- BaScBO₃F₂ [P6̄2c]: r2SCAN (remark: without LO-TO splitting) ω_max(Γ) 1260 cm-1
- NiAsO₃ [R3c]: PW91 (remark: not the ground state) DOS within ~0.4 eV of E_F 0.307 states/eV per atom, degree of spin polarisation around E_F -8.34 %, max. atomic spin moment m_s 1.496 Bohr magnetons
- NbW [Cmmm]: BLYP atomic volume 17.6 Å³/atom
- HfTi₄C₂N₃ [R3m]: vdW-DF2 DOS within ~0.2 eV of E_F 0.303 states/eV per atom